Within optB88-vdW, trigonal CrZrWN3 (space group P3m1) is found to have an electronic density of states near the Fermi level (within about 0.2 eV) of 0.488 states/eV per atom. Within DFT (LDA), ZrMoN (space group P31m) is found to have an electronic density of states near the Fermi level (within about 0.2 eV) of 0.377 states/eV per atom. monoclinic Sr2ZnCd3Pb2Si2 (space group C2) was studied in SG4, where its electronic density of states near the Fermi level (within about 0.2 eV) equals 0.377 states/eV per atom. Within LDA+U+SOC, rhombohedral PbMoF6 (space group R-3) is found to have an electronic density of states near the Fermi level (within about 0.2 eV) of 0.915 states/eV per atom, a largest on-site spin moment of 1.638 μ_B and a largest absolute orbital contribution to an atom's magnetic moment of 0.322 μ_B. LaNi3ZnAl (space group P2/m) was studied in DFT (LDA), where its electronic density of states near the Fermi level (within about 0.2 eV) equals 0.757 states/eV per atom. MgTiRuIr (space group F-43m) (-2% biaxial strain in the (111) plane) was studied in DFT (r2SCAN), where its electronic density of states near the Fermi level (within about 0.2 eV) equals 0.633 states/eV per atom, its ⟨vF⟩ equals 4.795 10⁵ m/s, its energy relative to the unstrained structure equals 12.22 meV per atom and its ⟨σ∥⟩ (tension positive) equals -6.931 GPa. tetragonal Zn4Si (space group I-42m) (keeping the Au4Si lattice) was studied in SOGGA, where its electronic density of states near the Fermi level (within about 0.2 eV) equals 0.346 states/eV per atom, its isotropically averaged Drude plasma energy equals 7.723 eV, its in-plane Drude plasma frequency equals 7.225 eV, its ωp ∥ c equals 8.632 eV, its directionally averaged resistivity–mean free path product equals 9.270 10⁻¹⁶ Ω m² and its in-plane ρ0 × λ (⊥ c) equals 10.61 10⁻¹⁶ Ω m². tetragonal Mo5Ru3 (space group P4/mmm) was studied in DFT (PBEsol), where its electronic density of states near the Fermi level (within about 0.2 eV) equals 1.331 states/eV per atom. cubic ZrNi4Sn (space group F-43m) (keeping the ZrNi4Zn lattice) was studied in DFT (LDA), where its electronic density of states near the Fermi level (within about 0.2 eV) equals 0.858 states/eV per atom. Within HSE12s, W6PtAl (space group Pm-3) is found to have an electronic density of states near the Fermi level (within about 0.2 eV) of 0.285 states/eV per atom. Within DFT (PBEsol), tetragonal ZrAlSe (space group P4/nmm) is found to have an electronic density of states near the Fermi level (within about 0.2 eV) of 0.492 states/eV per atom. orthorhombic Nb3Al5 (space group Cmmm) was studied in DFT (r2SCAN), where its electronic density of states near the Fermi level (within about 0.2 eV) equals 0.451 states/eV per atom. cubic YZn3 (space group Pm-3m) was studied in hybrid DFT (HSE06), where its electronic density of states near the Fermi level (within about 0.2 eV) equals 0.661 states/eV per atom and its ⟨vF⟩ equals 5.874 10⁵ m/s. Within hybrid DFT (HSE06), tetragonal Ir2InCd (space group P4/mmm) is found to have an electronic density of states near the Fermi level (within about 0.2 eV) of 0.237 states/eV per atom, a ⟨vF⟩ of 9.113 10⁵ m/s, a GH of 78.53 GPa, an E_Hill of 206.9 GPa, a C11 of 254.3 GPa and a C12 of 161.6 GPa. Within DFT (PBEsol), In4NP2Sb (space group P3m1) is found to have an electronic density of states near the Fermi level (within about 0.2 eV) of 0.125 states/eV per atom. Within OFR2, tetragonal Pd2Ni (space group I4/mmm) (uniaxial [001] strain of +2%) is found to have an electronic density of states near the Fermi level (within about 0.2 eV) of 1.211 states/eV per atom, a ⟨vF⟩ of 3.273 10⁵ m/s, a near-EF spin polarization of -69.35 % and a largest on-site spin moment of 0.918 μ_B. tetragonal Ti4TaCo3 (space group P4/mmm) (uniaxial [110] strain of +1.6%) was studied in DFT (PBEsol), where its electronic density of states near the Fermi level (within about 0.2 eV) equals 1.004 states/eV per atom, its energy relative to the unstrained structure equals 1.415 meV per atom and its axial stress under uniaxial loading (tensile positive) equals 2.229 GPa. Within hybrid DFT (HSE06), orthorhombic Pd2Cd5Ag (space group Cmmm) is found to have an electronic density of states near the Fermi level (within about 0.2 eV) of 0.279 states/eV per atom. CGe7 (space group Pmm2) was studied in optB88-vdW, where its electronic density of states near the Fermi level (within about 0.2 eV) equals 0.065 states/eV per atom. Within DFT (r2SCAN), monoclinic molybdenum diarsenide (MoAs2) (space group C2/m) (C2 before optimization) is found to have an electronic density of states near the Fermi level (within about 0.2 eV) of 0.327 states/eV per atom, a GH of 95.17 GPa, an E_Hill of 235.8 GPa, a ΔE (vs. C2/m phase) of 0.00 meV per atom, a Poisson's ratio (Hill) of 0.239 and a polycrystalline P-wave velocity of 5.883 km/s. Within hybrid DFT (HSE06), Ta5Ru (space group C2/m) (+3% uniaxial strain along [010]) is found to have an electronic density of states near the Fermi level (within about 0.2 eV) of 0.529 states/eV per atom, an energy relative to the unstrained structure of 10.59 meV per atom and an axial stress under uniaxial loading (tensile positive) of 6.463 GPa. C54 titanium digermanide (-1.5% [001] uniaxial strain, lateral dimensions fixed) was studied in DFT (PBEsol), where its electronic density of states near the Fermi level (within about 0.2 eV) equals 0.342 states/eV per atom, its energy relative to the unstrained structure equals 3.543 meV per atom and its axial stress under uniaxial loading (tensile positive) equals -5.233 GPa. orthorhombic Fe5Sn (space group Cmmm) (keeping the Fe5Ge lattice) was studied in DFT (PBEsol) (remark: doubtful: it relaxed to a cell whose proportions differ from the given one's by over 8%), where its electronic density of states near the Fermi level (within about 0.2 eV) equals 0.845 states/eV per atom, its near-EF spin polarization equals 3.75 % and its largest on-site spin moment equals 2.223 μ_B. tetragonal Au3AgCu2 (space group P4/mmm) was studied in SG4, where its electronic density of states near the Fermi level (within about 0.2 eV) equals 0.302 states/eV per atom. rhombohedral InGa3Sb2As2 (space group R3m) was studied in WC, where its electronic density of states near the Fermi level (within about 0.2 eV) equals 0.036 states/eV per atom. Within DFT (r2SCAN), cubic NiAgIn (space group F-43m) is found to have an electronic density of states near the Fermi level (within about 0.2 eV) of 0.508 states/eV per atom, a ⟨vF⟩ of 7.627 10⁵ m/s, an isotropically averaged Drude plasma energy of 6.951 eV and a directionally averaged resistivity–mean free path product of 8.533 10⁻¹⁶ Ω m². Within optB88-vdW, tetragonal chromium disilicide (CrSi2) (space group I4/mmm) is found to have an electronic density of states near the Fermi level (within about 0.2 eV) of 0.099 states/eV per atom. hexagonal Ag3B (space group P6_322) was studied in DFT (r2SCAN), where its electronic density of states near the Fermi level (within about 0.2 eV) equals 0.138 states/eV per atom. rhombohedral ScY2P (space group R-3m) was studied in DFT (LDA), where its electronic density of states near the Fermi level (within about 0.2 eV) equals 1.615 states/eV per atom and its ⟨vF⟩ equals 1.627 10⁵ m/s. CrB-type VB (space group Cmcm) (+1.2% biaxial strain in the (100) plane) was studied in DFT (r2SCAN), where its electronic density of states near the Fermi level (within about 0.2 eV) equals 0.301 states/eV per atom, its ⟨vF⟩ equals 4.096 10⁵ m/s, its energy relative to the unstrained structure equals 5.257 meV per atom and its ⟨σ∥⟩ (tension positive) equals 7.674 GPa. rhombohedral ScInC (space group R-3m) (keeping the ScInO lattice) was studied in WC, where its electronic density of states near the Fermi level (within about 0.2 eV) equals 0.474 states/eV per atom. Within r²SCAN+SOC, tetragonal W4Rh (space group I4/m) (keeping the W4Ag lattice) is found to have an electronic density of states near the Fermi level (within about 0.2 eV) of 0.993 states/eV per atom.